First-principles data

Formula; Space group; Case; Functional; Remark; Theoretical band gap [eV]; experimental value
LiBa2NS; P4/mmm; -; HSE06; doubtful; 0.5; -
GaBNP; P3m1; at 2 GPa; r2SCANh; -; 1.4; -
Fr2AgGaF6; Fm-3m; +1.5% isotropic strain within the (111) plane; HSE06; -; 4.9; -
chalcopyrite CuGaSe2; -; under 1 GPa; MS-B86bl; -; 0.4; CuGaSe2 (I-42d) at ambient pressure: band gap 1.6 eV
PN; C2/m; -; r2SCAN+D3(BJ); -; 1.9; -
ordered NiAl0.75In1.25; P-43m; -; HSE06; -; 0.0; -
CsCuC2; P42/mmc; -0.75% uniaxial strain along [110]; HSE06; -; 2.9; -
CrNi3Zn2; P4/mmm; -; r2SCAN; -; 0.0; -